Calculated properties

r2SCAN meta-GGA predicts that the point defect Hf_Al in Ru2Al3 (I4/mmm, #139) (lowest-energy inequivalent site) has a Bader charge of Hf of 1.62 e, a magnetic moment of Hf of 0 μB, a relaxation volume of 7.9 Å³, a shortest Hf-Ru distance of 2.70 Å and a shortest Hf-Al distance of 2.85 Å.
r2SCAN on r2SCAN+rVV10 geometries gives a surface Hf atom (bonded to 3 O and 4 F, and to O of the adsorbate; 2.2 Å below the adsorbate-free surface's top heavy atom) beside intact adsorbed W(CO)6 on fluorinated monoclinic HfO2(-111), with 18.3 F per nm² (coverage 0.76 per nm²) (remark: the surface is metastable, as it has a lower form; a bond of the surface opens) a Bader charge of Hf (ground state) of 2.72 e.
r2SCAN meta-GGA gives vacancy-assisted Hf migration in Ta (Im-3m, #229) (substitutional on the Ta site, paired with V_Ta) a Bader charge of Hf (at the transition state) of 0.98 e, a magnetic moment of Hf (at the transition state) of 0 μB, a relaxation volume (at the transition state) of -4.0 Å³ and a shortest Hf-Ta distance (at the transition state) of 2.88 Å.
r2SCAN meta-GGA gives Al on Si's site next to Al on Si's site in HfSiO4 (I41/amd) (charge 0, atom: Hf with 7 O at 2.04 to 2.19 Å, 3.2 Å from the defect) a Bader charge of Hf (ground state) of 2.71 e and a change in the Bader charge of Hf (from the perfect crystal) of -0.03 e.
r2SCAN meta-GGA predicts that the (Zn_Ga–Hf_Ga) defect complex in β-Ga2O3 (charge 0, on the Ga site with 6 O at 1.94 to 2.07 Å, atom: Hf with 6 O at 1.97 to 2.19 Å, part of the defect) has a Bader charge of Hf (ground state) of 2.64 e.
r2SCAN on r2SCAN+rVV10 geometries gives a Hf atom (bonded to H, 3 N and C, and to 2 Si of the surface) of intact adsorbed HfCp(NMe2)3 on pristine C54 TiSi2(001) (coverage 0.64 × 10¹⁴ cm⁻²) (remark: the thin slab distorts; the surface is metastable, as it has a lower form; partly dissociated, with a bond stretched by over 18%; at best metastable, as a reacted form is lower) a Bader charge of Hf (ground state) of 2.11 e, a Bader charge of Hf (with the core hole, counting its charge) of 1.81 e and an adsorbate's gain of Bader electrons with the core hole (which overstates the charge transfer) of 1.08.
r2SCAN meta-GGA gives the point defect Hf_Ta in TaN (P-62m, #189) (lowest-energy inequivalent site) a Bader charge of Hf of 2.04 e, a magnetic moment of Hf of 0 μB, a relaxation volume of 2.1 Å³ and a shortest Hf-N distance of 2.20 Å.
r2SCAN meta-GGA predicts that Hf on Ag's site in Ag (Fm-3m) has a Bader charge of Hf of 1.67 e, a magnetic moment of Hf of 0 μB and a shortest Hf-Ag distance of 2.91 Å.
r2SCAN meta-GGA gives the point defect Hf_W in WSi2 (I4/mmm, #139) a Bader charge of Hf of 1.19 e, a magnetic moment of Hf of 0 μB, a relaxation volume of 6.2 Å³, a shortest Hf-Si distance of 2.62 Å and a shortest Hf-W distance of 3.23 Å.
r2SCAN meta-GGA predicts that Ta-site Hf in amorphous Ru37Ta37N26 (mean value over the sites sampled) (remark: a learned potential made the glass) has a Bader charge of Hf of 1.92 e, a Bader volume of Hf of 12.2 Å³, a magnetic moment of Hf of 0 μB and a distance from Hf to its nearest atom of 2.12 Å.
r2SCAN on r2SCAN+rVV10 geometries gives a Hf atom (bonded to 4 I, and to 2 O of the surface) of intact adsorbed HfI4 on ZrO2(-111) (monoclinic, hydroxylated, bridging OH at 4.5 nm⁻²) (coverage 0.75 × 10¹⁴ cm⁻²) (remark: a bond of the surface opens) a Bader charge of Hf (ground state) of 2.27 e, a Bader charge of Hf (with the core hole, counting its charge) of 2.12 e and an adsorbate's gain of Bader electrons with the core hole (which overstates the charge transfer) of 0.33.
r2SCAN meta-GGA gives F on O's site next to Hf on Ge's site in α-quartz GeO2 (P3121) (charge +1, atom: Hf with 5 O at 1.89 to 2.43 Å, part of the defect) a Bader charge of Hf (ground state) of 2.60 e.